Crystal & Symmetry & System & Functional & Calculated electronic band gap [eV] & experimental value \\
\hline
trigonal Mg4Nb2O9 & P-3c1 & - & hybrid DFT (HSE06) & 5.27 & - \\
Hf2P & P-62m & - & r²SCAN+rVV10 & 0.00 & - \\
hexagonal Fe6BP2 & P-62m & - & revTPSS & 0.00 & - \\
rhombohedral MgScZrN3 & R3m & - & hybrid DFT (HSE06) & 2.47 & - \\
Mo15S19 & P63/m & - & DFT (r2SCAN) & 0.00 & - \\
RhZn3Sb3 & Pm & no spin & r²SCAN+rVV10 & 0.00 & - \\
GaTe3Cl4 & P1 & start: HSE06 & GW (G0W0 from HSE06) & 2.70 & - \\
Ru3S & P4/nmm & - & r²SCAN+rVV10 & 0.00 & - \\
pyrochlore Cd2Ta2O7 & - & - & hybrid DFT (HSE06) & 3.64 & band gap = 3.35 eV \\
Cu2PF & C2/m & - & r²SCAN+rVV10 & 0.00 & - \\
cubic NaFeO2 & P213 & - & hybrid DFT (HSE06) & 3.89 & - \\
Y3SiN4F & P63mc & - & hybrid DFT (HSE06) & 3.00 & - \\
rhombohedral LiRuO3 & R3c & - & hybrid DFT (HSE06) & 1.50 & - \\
Ba2V3(PF6)F18 & R-3 & - & hybrid DFT (HSE06) & 5.07 & - \\
perovskite-type RbNbO3 & Amm2 & - & hybrid DFT (HSE06) & 3.76 & - \\
monoclinic CuZnNiO3 & Cm & - & r²SCAN+U & 0.79 & - \\